DFT results

1. Ti12Al6C5N (P-31m): vdW-DF-cx (remark: doubtful: it includes the strain energy of another functional's geometry) heat of formation -0.88 eV/atom
2. tetragonal Ga$_2$Au$_2$Ba (I4/mmm, tetragonal), $\mathrm{Pd_{Au}}$, 1 out of 10: r2SCAN+SOC near-Fermi-level density of states (DOS, window half-width ≈ 0.4 eV) 0.496 states/eV per atom
3. (100) tetragonal Mo$_2$WO$_6$ surface (P4$_2$/mnm, tetragonal), 9.8 Å thick: r2SCAN meta-GGA E$_{vac}$ − E$_F$ 6.15 eV
4. BaCu2Si (Pmmn): vdW-DF3-opt2 volume per atom 20.7 Å3/atom
5. orthorhombic MoNbZr$_2$S$_8$ (Imm2, orthorhombic): HSE12s near-Fermi-level density of states (DOS, window half-width ≈ 0.4 eV) 0.169 states/eV per atom
6. tetragonal Ga$_5$In$_3$Sb$_8$ (P$\bar{4}$m2, tetragonal), $\mathrm{Zn_{In}}$ (site 2 of 2), 1 out of 6: MACE-MPA-0 (machine-learned potential) ΔE$_{sub}$ 0.05 eV
7. Ag3In2Sn2 (C2/m), (001) surface, 9.6 Å film: HSE06 hybrid DFT (remark: doubtful) near-Fermi-level density of states (DOS, window half-width ≈ 0.2 eV) 0.317 states/eV per atom
8. SnScSr, (100)-oriented slab, thickness ≈ 7 Å, indices referred to the ordered cell, Mn substituted for the outermost Sc: GGA-PBEsol average nearest-neighbour interatomic distance 2.976 Å, thickness between the outermost atoms 4.650 Å, first-neighbor distance from a substitutional site to the film's host atoms 2.795 Å
9. Ge5Si (P21), neutral Ge vacancy (site 2 of 5), 24-atom cell, Si-rich: DFT-LDA (remark: doubtful: it includes the strain energy of another functional's geometry) ΔE$_f$ 2.84 eV
10. (110) orthorhombic RbCsTe$_3$ surface (Cmc2$_1$, orthorhombic), 13.7 Å thick: DFT-LDA ionization energy 4.11 eV
11. tetragonal CaCs$_4$F$_5$ (I4/m, tetragonal): GGA-PBEsol heat of formation -2.77 eV/atom
12. (010) monoclinic Ba$_2$N$_2$At surface (C2/c, monoclinic), 8.8 Å thick: GGA-PBEsol surface energy per unit area 0.43 J/m^2
13. rhombohedral RbCsBr$_2$F$_{12}$ (R$\bar{3}$m, rhombohedral): r2SCAN meta-GGA heat of formation -1.62 eV/atom
14. (001) orthorhombic SrBa$_3$ surface (Cmcm, orthorhombic), 13.7 Å thick: r2SCAN meta-GGA near-Fermi-level density of states (DOS, window half-width ≈ 0.2 eV) 1.361 states/eV per atom
15. monoclinic Sc$_2$Te$_5$S (Cm, monoclinic): r2SCAN+D3(BJ) crystal density 5.878 g/cm³, average nearest-neighbour interatomic distance 2.833 Å, a-axis length 8.499 Å, length of lattice vector b 8.251 Å, cell length c 12.41 Å, conventional unit-cell parameter β 99.21 deg
16. Hf5RuZn4 (P4/mmm): r2SCAN meta-GGA a-axis length 3.263 Å, cell length c 16.41 Å
17. beta-Nb2C (P-31m), (11-20) surface, 10.8 Å film: r2SCAN+SOC (remark: doubtful: it includes the strain energy of another functional's geometry) surface energy per unit area 3.36 J/m^2
18. trigonal PtPdSb$_2$ (P$\bar{3}$m1, trigonal), neutral $\mathrm{H_{i}}$, cell size N$_{atoms}$ = 36: GGA-PBEsol near-Fermi-level density of states (DOS, window half-width ≈ 0.4 eV) 0.485 states/eV per atom
19. hexagonal Al$_3$IrHf$_2$ (P6$_3$/mmc, hexagonal), neutral $\mathrm{Al_{Ir}}$, 36-atom host supercell, chemical potentials taken from the elemental phases: r2SCAN+rVV10 (remark: doubtful: it includes the strain energy of another functional's geometry) ΔE$_f$ 1.65 eV
20. cubic AlCoMn$_2$ (F$\bar{4}$3m, cubic), $\mathrm{Pd_{Co}}$, 1 out of 8: MS0 (remark: doubtful: it includes the strain energy of another functional's geometry) ΔE$_{sub}$ -0.91 eV
21. (001) monoclinic Zn$_2$Ag$_2$Au$_3$ surface (C2/m, monoclinic), 6.3 Å thick: HSE06 hybrid DFT (remark: doubtful) near-Fermi-level density of states (DOS, window half-width ≈ 0.2 eV) 0.342 states/eV per atom
22. MgCoO3 (R-3), (0001) surface, 9.0 Å film: r2SCAN meta-GGA average nearest-neighbour interatomic distance 1.878 Å, height difference between the highest and lowest nuclei in the film 6.707 Å, minimum interatomic distance 1.786 Å
23. YFe2BSi (I4mm): DFT-LDA computed bandgap energy 0.00 eV
24. trigonal Rh$_2$SrP$_2$ (P3$_2$21, trigonal), $\mathrm{Ir_{Rh}}$ (site 2 of 2), 1 out of 12: GGA-PBEsol computed electronic gap between occupied and empty levels 0.163 eV
25. monoclinic Au$_2$MgSrGe$_2$ (C2/m, monoclinic), $\mathrm{Cu_{Au}}$, 1 out of 8: HSE06 hybrid DFT near-Fermi-level density of states (DOS, window half-width ≈ 0.4 eV) 0.331 states/eV per atom
26. tetragonal AlZnCa$_4$ (P4/mmm, tetragonal), neutral $\mathrm{Al_{Zn}}$, 24-atom host supercell, chemical potentials taken from the elemental phases: r2SCAN+D3(BJ) (remark: doubtful) ΔE$_f$ 0.11 eV
27. monoclinic InK$_4$BrCl$_4$ (Cm, monoclinic): PET-OMAD-S (machine-learned potential) maximum phonon frequency at Γ (simulation cell) 151.8 cm^-1, mixing energy relative to K$_4$InBr$_5$ and K$_4$InCl$_5$ in the I4/m structure 3.554 meV per atom
28. HgSbTeI (Cm): r2SCAN meta-GGA hole eff. mass (directional harmonic avg.) 0.400 m_0
29. monoclinic MoW$_2$Ge$_3$Si$_3$ (Cm, monoclinic), neutral $\mathrm{v_{Ge}}$ (next to 2 Ge, 2 Mo, 3 Si and 3 W), cell size N$_{atoms}$ = 27: r2SCAN meta-GGA average outward displacement of the defect's nearest neighbors -0.045 Å, max. displacement of host atoms 0.214 Å
30. monoclinic GaCd$_2$LiSe$_3$S (Cm, monoclinic): GGA-PBEsol compression modulus 46 GPa
31. In3AlN2P2 (Pmm2), neutral P-on-Al antisite, 32-atom cell, from the pure elements: r2SCAN meta-GGA ΔE$_f$ 1.76 eV
32. (100) tetragonal Y$_2$Sb surface (I4/mmm, tetragonal), 6.6 Å thick: r2SCAN meta-GGA average nearest-neighbour interatomic distance 3.167 Å, height difference between the highest and lowest nuclei in the film 5.295 Å, minimum interatomic distance 3.103 Å